* WB4 (tungsten tetraboride) in P63/mmc, (10-10)-oriented surface, 10.2-Å-thick slab: MS-PBEl density of states within about 0.2 eV of the Fermi level 0.225 states/eV per atom
* Zr2Ni4GaSb in P-3m1, (10-10) surface, 7.1 Å film: HSE03+SOC density of states within about 0.2 eV of the Fermi level 0.522 states/eV per atom
* NdAl2Ge2 in P-3m1: DFT (r2SCAN) density of states within about 0.2 eV of the Fermi level 0.948 states/eV per atom, spin polarisation near the Fermi level 77.21 %, largest spin moment on one atom 2.990 μB
* TaPdZn2 in P4/mmm: optB86b-vdW density of states within about 0.2 eV of the Fermi level 0.425 states/eV per atom, mean Fermi velocity 5.507 10⁵ m/s
* Ni2B in Fm-3m, (110) surface, 8.5 Å film: DFT (PBEsol) density of states within about 0.2 eV of the Fermi level 0.439 states/eV per atom
* RhPdAgIn in F-43m: r2SCAN-L density of states within about 0.2 eV of the Fermi level 0.213 states/eV per atom, mean Fermi velocity 8.458 10⁵ m/s
* MnFeAs(10-10) surface in P-62m, 21.4-Å-thick slab: r2SCAN+rVV10 density of states within about 0.2 eV of the Fermi level 0.369 states/eV per atom, spin polarisation near the Fermi level 33.43 %, largest spin moment on one atom 3.753 μB
* YPtPdIn, film with its surfaces parallel to the (110) planes, ≈12 Å thick, In → Al substitution at the outermost In sites: HISS (remark: doubtful) density of states within about 0.2 eV of the Fermi level 0.493 states/eV per atom
* TiNb3C2N2(100) surface in I4/mmm, 6.6-Å-thick slab: optB88-vdW density of states within about 0.2 eV of the Fermi level 0.445 states/eV per atom
* L12 YbTl3(111) surface, 8.2-Å-thick slab: HSEsol density of states within about 0.2 eV of the Fermi level 0.520 states/eV per atom
* SrRh2B2(010) surface in Fddd, 9.3-Å-thick slab: hybrid DFT (HSE06) density of states within about 0.2 eV of the Fermi level 0.336 states/eV per atom
* Hf3RuZn2(110) surface in P4/mmm, 9.1-Å-thick slab: N12 density of states within about 0.2 eV of the Fermi level 0.764 states/eV per atom
* Ti2GaC(11-20) surface in R3m, 4.6-Å-thick slab: r2SCAN+SOC density of states within about 0.2 eV of the Fermi level 0.797 states/eV per atom
* Mg4HfAg5 in P4/mmm: r2SCAN+SOC density of states within about 0.2 eV of the Fermi level 0.440 states/eV per atom
* Sc4IrCu2Zn(10-10) surface in R-3m, 6.6-Å-thick slab: DFT (PBEsol) density of states within about 0.2 eV of the Fermi level 0.778 states/eV per atom
* Zn7Al(100) surface in I4/mmm, 9.7-Å-thick slab: DFT (r2SCAN) density of states within about 0.2 eV of the Fermi level 0.336 states/eV per atom